hydroxylated monoclinic HfO2(-111), with 2.3 terminal OH and 2.3 bridging OH per nm², reaction O-Hf(C5H5)(NMe2)2* + O3 → O-Hf(C5H5)(NMe2)(NMeCH2-OOOH)* (oxidant's insertion; following O-H* + HfCp(NMe2)3 → O-Hf(C5H5)(NMe2)2* + HNMe2; the grafted Hf is bonded to two O of the surface), 1.31 nm² cell / rev-vdW-DF2//r²SCAN+rVV10 (remark: not checked against measurements; a barrierless path may exist; a higher saddle may lie on the way; an electron probably moves on adsorption; its electronic state is in doubt; one determinant describes ozone poorly; the surface has already gained unpaired spins) / Ea (relative to the adsorbed state): 1.00 eV
otherwise H-terminated Si(001)-(2×1) with rebonded SB steps, reaction SiHCl3(g) → SiCl3* + H* (dissociative adsorption) at two neighbouring rebonded atoms at a step's foot (bare Si and bare Si), surface cell area 4.73 nm² / rev-vdW-DF2//r²SCAN+rVV10 (remark: r2SCAN+rVV10 missed its lab check on barriers) / Ea (relative to the adsorbed state): -0.07 eV / TS energy vs. separated reactants: -0.48 eV / Ea,rev: 2.24 eV / energetic span δE, max(Ej − Ei) with state j after state i: 0.00 eV
GaAs(110), with one OH on each top Ga and one H on each top As, etch step *Ga + *OH + HF(g) + H2O(g) → *Ga-F + H2O(g) + H2O(g) (HF turning OH into H2O, with H2O as the proton's relay), surface unit cell of 1.35 nm² / RPBE//r²SCAN+rVV10 (remark: not checked against measurements; the surface is metastable, as it has a lower form) / activation energy Ea, referenced to the adsorbed state: 0.32 eV / ETS relative to the separated reactants: -0.35 eV / reverse activation energy from the adsorbed products: 0.44 eV
(101) surface of α-cristobalite SiO2 with 4.9 F/nm², etch step (*O)2SiF2 + H(g) → (*O)SiHF2 + *O• (H• breaking the Si-O back bond, from the Si side; once the site has reacted with 1 HF), surface unit cell of 1.63 nm² / HSE06-D3(BJ)//r²SCAN+rVV10 with a ωB97M-V cluster correction (remark: r2SCAN+rVV10 missed its lab check on barriers; semilocal DFT tends to lower or remove radicals' barriers) / activation energy Ea, referenced to the adsorbed state: 2.68 eV / ETS relative to the separated reactants: 2.67 eV / Ea,reverse relative to an intermediate: 0.87 eV / highest overall barrier between any state and a later state on the energy profile: 2.82 eV
bare TiN(100), reaction Zr(NMe2)4 → C8H23N4Zr* + H* (by C-H scission, on the surface's metal atoms; Zr(NMe2)4 = tetrakis(dimethylamido)zirconium) at a full inhibitor layer of aniline (bound by aniline → C6H6N* + ½ H2; 4.5 per nm²), 1.78 nm² cell / rev-vdW-DF2//r²SCAN+rVV10 (remark: not checked against measurements; a higher saddle may lie on the way; an unconfirmed saddle; its electronic state is in doubt) / activation energy Ea referenced to the adsorbed state: 3.17 eV
a-Al2O3 (7.2 OH/nm²), reaction AcOH → OAc* + H* (by O-H scission; AcOH = acetic acid), 1.11 nm² surface unit cell / r²SCAN+rVV10 (remark: this method missed its lab check on barriers; includes a surface proton's move; one patch of a glass that a learned potential made; the slab has a lower form) / activation energy Ea referenced to the adsorbed state: 0.33 eV
NiAl(110) with 4.3 F per square nanometre adsorbed on its terrace, etch step *AlF2 + *F → AlF3(g) (the Al is an adatom, and takes F from the terrace), surface unit cell of 0.92 nm² / RPBE//r²SCAN+rVV10 (remark: not checked against measurements; the saddle may be that of another motion) / energy barrier: -0.11 eV / reverse activation energy from the adsorbed products: 0.66 eV / overall energy barrier, desorption included (largest energy rise from any state to any later state): 0.89 eV
AlN(0001) with three NH2 and one NH3 per four surface Al atoms, reaction NH2* + EtOH → OEt* + NH3 (EtOH = ethanol), 1.00 nm² surface unit cell / ωB97M-V//r²SCAN+rVV10 (remark: r2SCAN+rVV10 missed its lab check on barriers; an unconfirmed saddle; the polar slab has an unscreened field) / activation energy Ea referenced to the adsorbed state: 2.82 eV / apparent activation energy relative to the separated reactants: 2.36 eV
clean Cu(100), reaction BuSH → SH* + C4H9* (BuSH = butanethiol), 1.01 nm² surface unit cell / r²SCAN+rVV10 (remark: this method missed its lab check on barriers) / activation energy Ea referenced to the adsorbed state: 0.86 eV / apparent activation energy relative to the separated reactants: -0.39 eV
(2×1)-reconstructed Si0.5Ge0.5(100) with each dimer atom capped by one H, reaction Si-H* + Ge2H6 → Si-GeH2(GeH3)* + H2, 1.22 nm² surface unit cell / ωB97M-V//r²SCAN+rVV10 (remark: r2SCAN+rVV10 missed its lab check on barriers; one random arrangement of the alloy) / activation energy Ea referenced to the adsorbed state: 2.57 eV / apparent activation energy relative to the separated reactants: 2.07 eV
hydroxylated monoclinic ZrO2 (-111) surface with a bridging OH density of 4.5 nm⁻², reaction Hf(MeCp)2Me2 → Hf(MeCp)2Me* + Me* (Hf(MeCp)2Me2 = dimethylbis(methylcyclopentadienyl)hafnium), 1.33 nm² surface unit cell / optB88-vdW//r²SCAN+rVV10 (remark: r2SCAN+rVV10 missed its lab check on barriers) / activation energy Ea referenced to the adsorbed state: 0.63 eV / apparent activation energy relative to the separated reactants: -0.58 eV
clean GaN(11-20), reaction Ge (adatom) + Ga (top layer) → Ge (top layer) + Ga (adatom) (an adatom's exchange into the top layer), 1.14 nm² cell / r²SCAN+rVV10 (remark: not checked against measurements) / activation energy Ea: 1.27 eV / Ea,rev: 1.79 eV / energetic span δE, max(Ej − Ei) with state j after state i: 1.27 eV
otherwise hydrogen-terminated Ge(110) surface, reaction SiH3CH3(g) → SiH3* + CH3* (dissociative adsorption) at two bonded surface atoms (bare Ge and bare Ge), surface cell area 1.36 nm² / rev-vdW-DF2//r²SCAN+rVV10 (remark: r2SCAN+rVV10 missed its lab check on barriers) / Ea (relative to the adsorbed state): 1.69 eV / TS energy vs. separated reactants: 1.33 eV / Ea,rev: 2.44 eV / energetic span δE, max(Ej − Ei) with state j after state i: 1.69 eV
otherwise H-covered (000-1) surface of 4H-SiC, reaction CH3* → CH2* + H* (decomposition of an adsorbed fragment; the group's H moves to a surface C atom that is two bonds from its site) at two neighbouring top atoms (C-CH3 and bare C), surface cell area 0.98 nm² / HSE06-D3(BJ)//r²SCAN+rVV10 (remark: r2SCAN+rVV10 missed its lab check on barriers) / activation energy Ea: 1.37 eV / Ea,rev: 1.54 eV
glassy Si3N4, reaction Si-N + H2S → Si-SH + H-N of one molecule with one Si-N bond, attack on the Si of an SiN4 unit at one 1.82 Å bond chosen for a low saddle point, leaving N shared by 3 Si at 90° and 134° to that bond / r²SCAN+rVV10 (remark: barely checked against measurements; a learned potential made the glass; other bonds change too; probably about 0.2 eV too low, to judge by coupled cluster on molecules; the highest of 2 saddles; the molecule is no longer intact at the start) / energy barrier relative to the most stable pre-reaction complex at the bond: 0.42 eV
otherwise clean GaN(10-10) surface, reaction CH3* → CH2* + H* (decomposition of an adsorbed fragment; the group's H moves to a surface N atom that is three or more bonds from its site, and its C atom bonds to a surface Ga atom that is two bonds from its site) at two bonded surface atoms (Ga-CH3 and N-H), surface cell area 1.32 nm² / ωB97M-V//r²SCAN+rVV10 (remark: r2SCAN+rVV10 missed its lab check on barriers) / activation energy Ea: 2.52 eV / Ea,rev: 2.36 eV
HfF4 in the amorphous phase, ligand transfer F* + Si(CH3)4 → CH3* + SiF(CH3)3, which hands CH3 to a top Hf atom (originally bonded to 6 F), surface unit cell of 1.39 nm² / ωB97M-V//r²SCAN+rVV10 (remark: r2SCAN+rVV10 missed its lab check on barriers; one site of one small amorphous model; the barrier may be largely the molecule's release from another site) / activation energy Ea, referenced to the adsorbed state: 1.33 eV / ETS relative to the separated reactants: 0.80 eV / reverse activation energy from the adsorbed products: 1.21 eV / overall energy barrier, desorption included (largest energy rise from any state to any later state): 1.33 eV
hydrogenated amorphous silicon nitride (SiN:H) with 20% H (modelled as Si44N62H26), reaction Si-H + HBr → Si-Br + H2 of one molecule with one Si-H bond, at the bond with the lowest transition state found / r²SCAN+rVV10 (remark: barely checked against measurements; the glass is a bond-switching model; probably about 0.2 eV too low, to judge by coupled cluster on molecules; the molecule may have easier ways to react) / energy barrier relative to the most stable pre-reaction complex at the bond: 1.49 eV
glassy Si2N2O, reaction Si-O + HCl → Si-Cl + H-O of one molecule with one Si-O bond, for the bond with the lowest-energy transition state found / rev-vdW-DF2 on r²SCAN+rVV10 geometries (remark: barely checked against measurements; a learned potential made the glass; probably about 0.2 eV too low, to judge by coupled cluster on molecules; the molecule may have easier ways to react; the attacked bond doesn't fully break) / energy barrier relative to the most stable pre-reaction complex at the bond: 0.38 eV